Calculated properties

1. Pt5InGe (P4/mmm), +0.75% biaxial strain in the (001) plane: r2SCAN-L DOS near EF (about ±0.2 eV) 0.482 states/eV per atom
2. W3Pd2 (I4/mmm, #139), ε_biax = +3% in the (110) plane: DFT (r2SCAN) unit-cell edge length a 2.671 Å, c lattice constant 21.66 Å, density 16.48 g/cc, mean distance to the closest neighbouring atom 2.671 Å, shortest Pd–neighbor distance in the first coordination shell 2.671 Å, longest center-to-vertex distance in the Pd coordination polyhedron 2.921 Å
3. SnCu3O4 (Pc, #7): DFT (PBEsol) DOS near EF (about ±0.4 eV) 0.527 states/eV per atom, degree of spin polarisation around EF -27.43 %, largest atomic spin magnetic moment 0.323 μ_B
4. Zr2VS4Se2 (P3m1, #156), at 6 GPa: rev-vdW-DF2 net spin moment 0.1 Bohr magnetons per atom